Computed values

ScAl3As4S16 [I-4] by evGW0@r2SCAN -> theoretical band gap 3.5 eV